At the RPBE level, the (0001) surface of Cs2Pd2Sb (R-3m) shows a RPBE-calculated hydrogen adsorption energy ΔE_H* of 0.03 eV, a RPBE-calculated sulfur adsorption energy ΔE_S* of -1.166 eV and a RPBE adsorption energy of H relative to that of S of 1.19 eV.

At the RPBE level, Ti2NbSn(110) (Fm-3m, no. 225) (slab: large) shows a RPBE-calculated hydrogen adsorption energy ΔE_H* of -1.015 eV.